Simulation summary

Q: What does MACE-MPA-0 (machine-learned potential) give for GaPbIO6 (space group P312)?
A: The lowest q = 0 optical phonon frequency ν_opt (minus sign if imaginary) is 75.83 cm-1.

Q: What does mBEEF give for a neutral Cu-on-Pt antisite in PtCu2Al (space group I-4m2) (32-atom cell)?
A: The mean density of states in a window of roughly ±0.4 eV centred on E_F is 0.335 states/eV per atom.

Q: What does PBEsol give for a neutral Rh vacancy defect in RuRh2 (space group I4/mmm, tetragonal) (27-atom supercell)?
A: The mean density of states in a window of roughly ±0.4 eV centred on E_F is 1.128 states/eV per atom.

Q: What does AM05 give for a neutral Te vacancy defect (next to 3 Pb and 3 Sn) in MgPb3Sn2Te6 (space group P-1, triclinic) (36 atoms per supercell, pure elements as reference) (remark: doubtful: it includes the strain energy of another functional's geometry)?
A: The E_form is 2.26 eV.

Task: estimate the r2SCAN-L result for CaAu5GaGe (space group Imm2) (remark: doubtful: it includes the strain energy of another functional's geometry).
Answer: enthalpy of formation -0.28 eV atom⁻¹

Q: What does HISS give for the (11-20) surface of MgCdZn2Te4 (space group P3m1) (6.6 Å film)?
A: The calculated VBM–CBM gap is 3.26 eV.

Task: estimate the PET-OMat-S (machine-learned potential) result for MoGeSi (space group P4/mmm, tetragonal).
Answer: enthalpy of formation -0.27 eV atom⁻¹

Task: estimate the HISS result for the neutral Ir self-interstitial in Y2IrNi3As4 (space group P-4m2, tetragonal) (30-atom supercell) (remark: doubtful: a label or description may not fit the structure that was computed).
Answer: mean density of states in a window of roughly ±0.4 eV centred on E_F 0.276 states/eV per atom

Q: What does PET-OMat-S (machine-learned potential) give for Mn3Co (110) (space group Fm-3m, cubic) (4.0 Å thick film)?
A: The surface energy per unit area is 2.37 J m-2.

Q: What does r2SCAN give for Ti2FeAl3 (space group P6_3/mmc, hexagonal)?
A: The net magnetization is 0.57 μB/atom.

Task: estimate the PET-OMat-S (machine-learned potential) result for Ti4NiZn (110) (space group P4/mmm, tetragonal) (6.3 Å thick film).
Answer: surface energy per unit area 1.84 J m-2

Task: estimate the LDA result for a (10-10) thin film of BaGa5 (~8 Å thick) (remark: doubtful).
Answer: mean density of states in a window of roughly ±0.2 eV centred on E_F 0.295 states/eV per atom

Q: What does r2SCAN+D3(BJ) give for As replacing S (site 1 of 4) in ZrWMo2S8 (space group P-6m2, hexagonal) (1 out of 24) (remark: doubtful: the cells may differ in a second way, such as a distortion that only some of them made, so their differences needn't come from the stated change)?
A: The mean density of states in a window of roughly ±0.4 eV centred on E_F is 0.184 states/eV per atom.

Task: estimate the HSEsol result for a (001) film of Ir2Rh (about 11 Å thick, with Co for the outermost Rh).
Answer: net magnetization 0.43 μB/atom

Task: estimate the r2SCAN result for a neutral C-on-N antisite (site 3 of 3) in Ti2Nb2CN3 (space group P4mm, tetragonal) (32-atom supercell).
Answer: mean outward displacement of first-shell atoms from the defect site -0.044 Å and maximum atomic displacement in the host lattice 0.060 Å

Task: estimate the r2SCAN result for NiGaF6 (10-10) (space group R-3, rhombohedral) (4.2 Å thick film).
Answer: surface energy per unit area 0.41 J m-2

Task: estimate the r2SCAN+D3(BJ) result for Ca2Ir4ZnP3 (space group P-4m2, tetragonal).
Answer: mean density of states in a window of roughly ±0.4 eV centred on E_F 0.369 states/eV per atom

Q: What does MACE-MPA-0+D3(BJ) (machine-learned potential) give for a freestanding sheet of CaThI6 (space group C2/m, monoclinic) (3 ML)?
A: The cleavage energy is 0.21 J m-2.

Task: estimate the PBEsol result for ScInW2O8 (space group P-3m1).
Answer: calculated VBM–CBM gap 3.11 eV

Q: What does DD-RSH-CAM give for rubidium lanthanum tungstate (space group C2/m, monoclinic)?
A: The calculated largest eigenvalue gap in the neighborhood of the Fermi level is 6.822 eV and the calculated E_LUMO − E_HOMO is 6.822 eV.

Q: What does r2SCAN give for Ir2Ni3Pt9Ag2 (space group I4/mmm, tetragonal) (remark: doubtful)?
A: The V/N is 14.6 Å³/atom.

Q: What does AM05 give for the (100) surface of Zn2Sn2GeO8 (space group C2/m) (15.6 Å film) (remark: doubtful: it includes the strain energy of another functional's geometry)?
A: The surface energy per unit area is 0.36 J m-2.

Task: estimate the HSE06 result for Sb replacing Ge in Sr2Rh5Ge4 (space group Fmmm, orthorhombic) (1 out of 12).
Answer: substitution energy -0.20 eV

Q: What does r2SCAN+SOC give for Pd2Cu7 (11-20) (space group P-31m, trigonal) (4.5 Å thick film) (remark: doubtful: it includes the strain energy of another functional's geometry)?
A: The surface energy per unit area is 1.71 J m-2.